Simulation summary

Calculations on As_Te in Cs2Te2 (cesium telluride) [Pbam] with r2SCAN+rVV10 with HSE06 band edges yield a (0/+1) donor level above the valence band of 0.10 eV, a (0/+1) donor level below the conduction band of 1.73 eV, a (-1/0) acceptor level above the valence band of 0.93 eV and a (-1/0) acceptor level below the conduction band of 0.90 eV.

Calculations on Zr_Pr in Pr2(HPO3)3·H2O [P2_1/c] (atomic position 4e: 0.09, 0.21, 0.46) with r2SCAN with HSE06 band edges (remark: 4f levels left out) yield a (0/+1) donor level above the valence band of 5.07 eV, a (0/+1) donor level below the conduction band of 2.35 eV, a (-1/0) acceptor level above the valence band of 6.54 eV and a (-1/0) acceptor level below the conduction band of 0.89 eV.

With r2SCAN+rVV10, we obtain for the (010) face of C4H8Li2O8 [P-1] (terminated by a half layer of H over a half layer of Li, O, a half layer of H and O, from the bulk band edges) an EA of 0.62 eV.

Calculations on N_O in Ag2InAlO4 (silver indium aluminum oxide) [P-3m1] (Wyckoff position 2d (1/3, 2/3, 0.09), in equilibrium with the host's decomposition products) with r2SCAN with HSE06 band edges (remark: further charges may be stable) yield a formation energy ΔEf with the Fermi level at the center of the bandgap of 5.02 eV.

With r2SCAN+U, we obtain for the (010) face of BaCo3O6 (barium cobalt oxide) [C2/m] (terminated by CoO2 over BaCoO2) a change in distance of the outermost O atoms from the slab midplane on relaxation of -0.09 Å and a change in distance of the outermost Co atoms from the slab midplane on relaxation of -0.15 Å.

Calculations on the (121) surface of SrAu3In3 [Pmmn] (ending in In over 2 Au) with r2SCAN meta-GGA yield a work function Φ of 3.88 eV.

Calculations on the (10-1) surface of Ti3C2O [C2/m] (ending in Ti3C2O over Ti3C2O) with r2SCAN meta-GGA yield an isotropic part of the surface stress tensor (positive for tension) of 3.3 N/m.

Calculations on the (112) surface of CaAgPO4 [Cmcm] (ending in O over O, from the bulk band edges) with r2SCAN meta-GGA yield a VBM depth below vacuum of 5.73 eV.

With HSE06 hybrid DFT, we obtain for C_Bi in LaMg3Bi3 intermetallic [R-3] a (-1/0) acceptor level above the valence band of 0.01 eV and a (-1/0) acceptor level below the conduction band of 1.03 eV.

With r2SCAN meta-GGA, we obtain for the (10-1) surface of PdPtZn [Pm] (ending in Zn over Pd) a work function Φ of 4.53 eV.

With r2SCAN meta-GGA, we obtain for the (100) face of Bi2CuO4 (bismuth copper oxide) [I4cm] (terminated by a half layer of Cu over O, from the bulk band edges) a VBM depth below vacuum of 5.07 eV.

Calculations on the (011) face of SrLaGaS4 (strontium lanthanum gallium sulfide) [P2_1/m] (terminated by S over Sr, from the bulk band edges) with HSE06 hybrid DFT yield a VBM depth below vacuum of 5.36 eV.

Calculations on Br_Te in Cs2Te3 (cesium telluride) [Cmc2_1] (Wyckoff site 8b, x = 0.25, y = 0.33, z = 0.85, growth conditions minimizing the defect formation energy) with r2SCAN+rVV10 with HSE06 band edges yield a formation energy ΔEf with the Fermi level at the center of the bandgap of 0.53 eV.

Calculations on a small hole polaron in BaHgSe2 (barium mercury selenide) [Pmc2_1] with r2SCAN+rVV10 yield a polaron stabilization energy of 0.05 eV, an Et − Ev of 0.41 eV and a structural distortion energy ΔE_dist of 0.36 eV.

With r2SCAN meta-GGA, we obtain for the (10-10) face of La3CuSnS7 (lanthanum copper tin sulfide) [P6_3] (terminated by S over S and La) an isotropic part of the surface stress tensor (positive for tension) of 1.0 N/m.

Calculations on a random alloy of NbAs0.233P0.767 [I41md] with r2SCAN meta-GGA yield a V/N of 16.3 Å³/atom.